Simulation summary

Task: estimate the r2SCAN result for an O atom (bonded to 1 In, 1 Ga and 1 Zn; 2.84 Å from the defect) at interstitial H (charge -1; as H on metal; nearest metals In at 1.8 Å, In at 2.0 Å, Ga at 2.7 Å, Zn at 2.7 Å and Zn at 3.0 Å) in InGaZnO4 with an amorphous structure (remark: such values missed their lab check; a learned potential made the glass; usually not the lowest form at this charge; includes a lasting rearrangement of the glass).
Answer: quadrupole coupling C_Q of ¹⁷O 4.69 MHz and field-gradient asymmetry η 0.88

Q: What does HSE06 on r2SCAN geometries give for an O atom (bonded to 1 In and 2 Zn; 3.67 Å from the defect) at interstitial H (charge -1; as a hydroxyl; nearest metals Zn at 2.4 Å, Zn at 2.5 Å, In at 2.6 Å, Zn at 2.7 Å and In at 2.9 Å) in non-crystalline In-Zn oxide of metal composition In:Zn = 1:5 (remark: such values missed their lab check; a learned potential made the glass; it may ionize in a larger cell; metals trap two of the electrons, and in HSE06 such forms are almost never as stable as charge +1)?
A: The quadrupole coupling C_Q of ¹⁷O is 3.93 MHz.

Q: What does r2SCAN give for an O atom (bonded to 3 In and 1 Ga; 3.99 Å from the defect) at interstitial H (charge +1; as a hydroxyl; nearest metals In at 2.6 Å, In at 2.8 Å, In at 2.9 Å, In at 3.0 Å and Ga at 3.1 Å) in amorphous oxide with a metal composition of In:Ga:Zn = 2:2:1 (remark: such values missed their lab check; a learned potential made the glass)?
A: The quadrupole coupling C_Q of ¹⁷O is -3.58 MHz and the field-gradient asymmetry η is 0.85.